Computed values

| compound | space group | system | functional | surface formation energy [J m⁻²] |
|---|---|---|---|---|
| Sr2ZrSnO6 | I4/m | (100) surface, 5.8 Å film | MACE-MPA-0+D3(BJ) (machine-learned potential) | 1.27 |
| NbSiAs | P4/nmm, no. 129 | (100) facet, film thickness 5.2 Å | MACE-MPA-0 (machine-learned potential) | 1.89 |
| YSc5N6 | Cmmm, no. 65 | (010) facet, film thickness 13.6 Å | r2SCAN | 1.50 |
| α-quartz germanium oxide | P3221, no. 154 | (0001) facet, film thickness 5.8 Å | MACE-MPA-0 (machine-learned potential) | 1.52 |